{"formula": "clean InN(0001)-(2×2) with In adatoms", "case": "reaction PH3(g) → PH2* + H* (dissociative adsorption; PH2 goes to the In rest atom and H to the In adatom) at an adatom and the nearest rest atom (bare In and bare In), surface cell area 1.30 nm²", "xc": "HSE06-D3(BJ)//r2SCAN+rVV10", "remark": "not checked against measurements; its electronic state is in doubt", "reaction energy (from the separated reactants to the product) [eV]": -1.51}
{"formula": "atomic N on the Si/Ti-terminated C54-TiSi2(131) surface", "case": "a < b < c axes, 1.4 N atoms/nm² coverage, lowest-energy site", "xc": "r2SCAN+rVV10 on rescaled rev-vdW-DF2 geometries", "remark": "the same calculation in rev-vdW-DF2 missed its lab check on pure metals", "adsorption energy (N taken from gaseous NH3 minus 3/2 H2, negative if exothermic) [eV]": -0.74}
{"formula": "hydroxylated (1̄11) face of monoclinic-phase HfO₂ bearing 2.3 terminal and 2.3 bridging OH groups per square nanometer", "case": "O atom (in C4H13N2OZr; bonded to H and Zr) of the adsorbed product of the step O-Zr(NMe2)3* + H2O → O-Zr(NMe2)2(OH)* + HNMe2 (earlier: Zr(NMe2)4 binds at O-H and loses NMe2 as HNMe2), adsorbed at a surface density of 0.76 × 10¹⁴ per cm²", "xc": "r2SCAN ΔSCF on r2SCAN+rVV10 geometries", "remark": "not checked against measurements; the product may have lower forms", "core-level O 1s binding-energy shift (relative to O bonded to 2 H in gaseous H2O) [eV]": -3.27, "initial-state part of the O 1s shift (relative to O bonded to 2 H in gaseous H2O) [eV]": -0.19, "final-state (screening) part of the O 1s shift (relative to O bonded to 2 H in gaseous H2O) [eV]": -3.08}
{"formula": "wurtzite GaN", "sg": "P6₃mc, #186", "case": "complex formed by Cd replacing Ga and Ge replacing Ga, charge +1, spin 1/2, about C1 symmetry, nucleus: Ga with 4 N at 1.93 to 1.97 Å, 5.16 Å from the atom with the most spin", "xc": "r2SCAN on HSE06 geometries", "quadrupole coupling eQVzz/h of ⁶⁹Ga [MHz]": 4.14, "net spin on the atom (in its Voronoi cell) [electrons]": 0.002}
{"formula": "homogeneous gas-phase protolytic reaction between WOCl₃I and HI producing WOCl₂I₂ and HCl", "xc": "transition-state theory with Eckart tunneling on PBE0-D3(BJ)//ωB97X-D3(BJ)", "remark": "the same calculation in ωB97M-V missed its lab check on rates", "log10 of the rate constant in cm³ molecule⁻¹ s⁻¹ (100 °C, high-pressure limit)": -20.0, "log10 of the rate constant in cm³ molecule⁻¹ s⁻¹ (200 °C, high-pressure limit)": -18.7, "log10 of the rate constant in cm³ molecule⁻¹ s⁻¹ (300 °C, high-pressure limit)": -17.8, "log10 of the rate constant in cm³ molecule⁻¹ s⁻¹ (400 °C, high-pressure limit)": -17.2}
{"formula": "β-Si₃N₄(0001) surface terminated with 6.0 NH₂ and 6.0 NH per nm²", "case": "band of the antisymmetric N-H stretch of hydrogen-bonded NH2 bonded to Hf and Si (one mode per cell) at the reacting site before the step N-HfCl3* + N2H4 → N-HfCl2(NHNH2)* + HCl (earlier: HfCl4 binds at N-H and loses Cl as HCl), 1.5 nm² supercell", "xc": "r2SCAN+rVV10", "remark": "not checked against measurements", "infrared intensity (per cell, field normal to the surface) [km/mol]": 24}
{"formula": "second transition state in the aqueous oxidation of the Si-H bond of SiH(SiH3)2-H (a cluster model of silicon) by HO2⁻", "case": "no further explicit waters, etchant at 1 mol/L, multistep oxidation; at this point: H-O forms, Si-H breaks and O-O breaks", "xc": "ωB97M-V/SMD//B3LYP-D4", "remark": "probably too high, as this functional overestimates saddles with a long O-O bond", "Si-H Wiberg bond order (bond to the leaving group)": 0.47, "intrinsic atomic orbital charge on the central Si [e]": 0.55, "intrinsic atomic orbital charge on the leaving H [e]": -0.17}
{"formula": "tetragonal (P42/nmc) ZrO₂ with N on 1.56% and Cl on 1.56% of the anion sites", "case": "Zr₃₂O₆₂NCl supercell, cell shape and volume relaxed to zero stress", "xc": "DFT (PBEsol)", "remark": "not checked against measurements; the tetragonal cell is distorted, and is tetragonal only on average", "mean optical permittivity": 5.60}
{"formula": "short-circuited TiN(111)/Hf₀.₅Zr₀.₅O₂(001)/TiN(111) capacitor with a polar Pca2_1 film and N-terminated electrodes", "case": "8 cation planes thick, ordered alloy, rock-salt TiN strained to fit the film, abrupt single-domain model, polarization counted from cubic fluorite, with 1/2 O added for each outermost cation at its top interface, polarized away from the top interface, planes counted from the interface that the polarization points away from", "xc": "r2SCAN+rVV10", "remark": "not checked against measurements; an electrode reconstructed", "density of states at the Fermi level in cation plane 1 [per eV per cation]": 0.00012, "density of states at the Fermi level in cation plane 2 [per eV per cation]": 6.8e-06, "density of states at the Fermi level in cation plane 3 [per eV per cation]": 5.7e-07, "density of states at the Fermi level in cation plane 4 [per eV per cation]": 7.2e-07, "density of states at the Fermi level in cation plane 5 [per eV per cation]": 5.8e-06, "density of states at the Fermi level in cation plane 6 [per eV per cation]": 5.1e-05}
{"formula": "a-Ga-Zn-O (cation ratio Ga:Zn = 1:1)", "case": "O atom (bonded to 2 Ga and 1 Zn at 1.86 to 1.93 Å), pristine, quenched model 7", "xc": "LAK on r2SCAN geometries", "remark": "such values missed their lab check; a learned potential made the glass", "quadrupole coupling C_Q of ¹⁷O [MHz]": 4.62}
{"formula": "WSi₂", "sg": "I4/mmm, #139", "case": "freestanding 1.14 nm thick membrane with (110) surface orientation, made, 5-atomic-layer slab, ordered N adsorption on the top side at a coverage of 5.6 × 10¹⁴ atoms/cm²", "xc": "RPBE on rescaled r2SCAN geometries", "remark": "this method missed its lab check on elements' work functions", "work function (mean of the top and bottom faces) [eV]": 4.72}
{"formula": "c-BN", "case": "Mn replacing B, total magnetic moment 3 μB for q = +1 and 4 μB for q = 0, metastable configuration at q = +1", "xc": "r2SCAN meta-GGA", "remark": "this method missed its lab check", "transition level above valence band (+1/0) [eV]": 1.44, "transition level below conduction band (+1/0) [eV]": 3.55}
{"formula": "one incorporated water molecule, molecular or as an OH pair, in amorphous In-Ga-O with atomic ratio In:Ga = 2:1", "xc": "HSE06 hybrid DFT", "remark": "a learned potential made the glass; not checked against measurements, and a related check on crystals missed", "standard deviation over sites beside voids of the energy as two hydroxyls less that as the whole molecule [eV]": 0.39}
{"formula": "Zr on a Cu site at the Σ5 (310)[001] symmetric tilt grain boundary of θ-phase CuAl₂", "case": "1 solute atom per 0.91 nm²", "xc": "DFT (PBEsol)", "remark": "not checked against measurements; a lower, rearranged form isn't counted; may depend strongly on the coverage", "segregation energy from a substitutional site in bulk CuAl2 (negative if bound) (most stable site) [eV]": -1.13}
{"formula": "Ta₂O₅ (amorphous, 4.7 surface OH per nm²)", "case": "C atom (in C4H10AlO; bonded to 3 H and Al) of the adsorbed product of the step O-H* + AlMe2(OiPr) → O-AlMe(OiPr)* + CH4, adsorbed at a surface density of 0.79 × 10¹⁴ per cm²", "xc": "r2SCAN ΔSCF on r2SCAN+rVV10 geometries", "remark": "its lab check passed, but had no case like this; one small patch, and a learned potential made the glass; the surface is metastable, as it has a lower form; the product may have lower forms", "core-level C 1s binding energy (from the vacuum level of the adsorbate-free surface, calibrated to one measured line) [eV]": 287.93}
{"formula": "OH/H-terminated Si₀.₅Ge₀.₅(100) (OH on Si and H on Ge in each dimer, alternating sides of the row)", "case": "etch step (*Ge)2(*GeH)Si(OH) + HF(g) + HF(g) → (*Ge)2(*GeH)SiF + HF(g) + H2O(g) (HF replacing OH, with a second HF as the proton's relay), cleavage of the 1.66 Å bond of the Si initially coordinated by O at 1.66 Å and Ge at 2.39, 2.39 and 2.46 Å, cell area 1.22 nm²", "xc": "HSE06-D3(BJ)//r2SCAN+rVV10", "remark": "r2SCAN+rVV10 missed its lab check on barriers; one random arrangement of the alloy", "activation barrier (from the adsorbed state) [eV]": 1.09, "overall barrier (largest rise from any state to a later one, desorption included) [eV]": 1.09}
{"formula": "gaseous CClBrI2", "case": "name: bromochlorodiiodomethane", "xc": "binary-encounter-Bethe (BEB) theory on G0W0 levels//ωB97X-D3(BJ)", "remark": "not checked against measurements", "electron energy at the peak of the ionization cross section [eV]": 59}
{"formula": "H interstitial near the SiO₂–Ge(001) interface", "case": "on the a-SiO₂ side, 1.0 Å from interface 2, bonds: 1 O at charge +1, 1 Ge at charge -1", "xc": "HISS", "remark": "one site in one model; a metastable level in HSE06; its rebonding leaves an atom further out short of a bond; the H stays a proton, with its electrons on the stack's own atoms; its depth differs with its charge; the same calculation in HSE06 missed its lab check", "transition level above valence band of Ge (0/-1) [eV]": 0.45}
{"formula": "B4 ZnO", "case": "complex formed by Li replacing Zn and S replacing O, charge 0, spin 1/2, about Cs symmetry, nucleus: O with 4 Zn at 1.95 to 1.99 Å, 3.29 Å from the atom with the most spin, mean of 2 alike", "xc": "HSE06 hybrid DFT", "remark": "this charge is never the stable one", "net p spin on the atom (in its PAW sphere) [electrons]": 0.021}
{"formula": "oxidative addition reaction Pt(CH₃)₂(CO)₂ + SiH₂Cl₂ → PtH(SiHCl₂)(CH₃)₂(CO)₂ in the gas phase", "xc": "PBE0-D3(BJ)//ωB97X-D3(BJ)", "remark": "the same calculation in ωB97M-V missed its lab check on activation energies", "activation enthalpy at 298 K (from separated reactants, singlet path) [kJ/mol]": 68.2}
{"formula": "the gas-phase reaction [ZnMe(OMe)]2 → 2 ZnMe(OMe)", "xc": "a collision-limit estimate on CCSD(T)//PBE0-D3(BJ)", "remark": "not checked against measurements", "log10 of an upper bound on the high-pressure rate constant in s⁻¹ (200 °C)": -0.3, "log10 of an upper bound on the high-pressure rate constant in s⁻¹ (300 °C)": 3.0, "log10 of an upper bound on the high-pressure rate constant in s⁻¹ (400 °C)": 5.3}
{"formula": "clean (110) surface of tungsten", "case": "Hf atom (bonded to 3 N and C, and to 3 W of the surface) of intact adsorbed HfCp(NMe2)3, adsorbed at a surface density of 0.88 × 10¹⁴ per cm²", "xc": "r2SCAN ΔSCF on r2SCAN+rVV10 geometries", "remark": "not checked against measurements; partly dissociated, with a bond stretched by over 18%; less sure for a transition metal in a compound", "core-level Hf 4f7/2 binding-energy shift (relative to Hf bonded to 3 N and 5 C in gaseous HfCp(NMe2)3, after adding the adsorbate-free surface's work function) [eV]": -0.54, "initial-state part of the Hf 4f7/2 shift (relative to Hf bonded to 3 N and 5 C in gaseous HfCp(NMe2)3, after adding the adsorbate-free surface's work function) [eV]": 1.75, "final-state (screening) part of the Hf 4f7/2 shift (relative to Hf bonded to 3 N and 5 C in gaseous HfCp(NMe2)3, after adding the adsorbate-free surface's work function) [eV]": -2.29}
{"formula": "freestanding (110)-oriented rutile TiO₂ (P42/mnm) film 6 cation layers thick", "case": "2×1 cell, bare, 1 Al on Ti sites and 1 F on O sites per 38 Å² cell, dopants in the middle layers", "xc": "PBEsol on r2SCAN+rVV10 geometries", "remark": "not checked against measurements", "solution energy (taking up corundum and HF and giving off rutile TiO2 and H2O) [eV per Al]": -0.289, "magnitude of the change on doping in the vacuum-level step [eV]": 0.20}
{"formula": "the gas-phase protolysis SnCl4 + (CH3)2NNH2 → Sn(CH3N(CH3)NH)Cl3 + HCl", "xc": "PBE0-D3(BJ)//ωB97X-D3(BJ)", "reaction enthalpy at 298 K [kJ/mol]": 59.8}